When molybdenum substituting for titanium in rutile TiO2 (+1 charge state, S = 1/2, symmetry close to Cs) is calculated with r²SCAN on HSE06 geometries (remark: its structure isn't quite that of the measured centre), the net spin on all the Mo atoms is 0.73 electrons, the net spin on all the O atoms is 0.12 electrons and the net spin on all the Ti atoms is 0.14 electrons. We ran DD-PBE0 on HSE06 geometries on molybdenum substituting for titanium in tetragonal SrTiO3 (charge -1, spin 3/2, about C4h symmetry) (remark: some of the distortion may be the host's own) and found that its net spin on all the Mo atoms is 1.76 electrons, its net spin on all the O atoms is 0.36 electrons, its net spin on all the Sr atoms is 0.04 electrons and its net spin on all the Ti atoms is 0.84 electrons.